Simulation summary

Compound & Case & Functional & Remark & Base-10 logarithm of the forward reaction rate constant in s⁻¹ at 200 °C & Base-10 logarithm of the forward reaction rate constant in s⁻¹ at 300 °C & Base-10 logarithm of the forward reaction rate constant in s⁻¹ at 400 °C \\
\hline
reaction Ru(EtCp)2* → Ru(EtCp)* + (EtCp)* on Ru(0001) precovered with 10.1 H per nm² & periodic surface cell of 1.59 square nanometres & harmonic transition-state theory on r²SCAN+rVV10//rev-vdW-DF2 & the same calculation in rev-vdW-DF2 missed its lab check on clean surfaces' barriers; the search may have missed a lower arrangement of the layer; DFT didn't follow the whole path; may be too fast, as any rise to the separated fragments isn't counted & -2.4 & 0.3 & 2.2 \\
decomposition of adsorbed Mo(CO)6 to adsorbed Mo(CO)5 and adsorbed CO on Mo(110) with 11.4 preadsorbed O atoms per nm² & periodic surface cell of 1.75 square nanometres & harmonic transition-state theory on r²SCAN+rVV10//rev-vdW-DF2 & the same calculation in rev-vdW-DF2 missed its lab check on clean surfaces' barriers; the layer rearranges into a higher form than its reference, and a lower one may exist; the layer has a lower arrangement that the search missed; may be too fast, as any rise to the separated fragments isn't counted & 6.1 & 7.2 & 8.0 \\